First-principles data

Mo(O) Σ3 (111)/[1-10] symmetric tilt grain boundary, bcc Mo host with O at the boundary, 0.69 nm² per solute atom by r2SCAN meta-GGA (remark: this method missed its lab check) → segregation energy at the most stable site, relative to an interstitial site in bulk Mo (negative = favorable segregation) -2.67 eV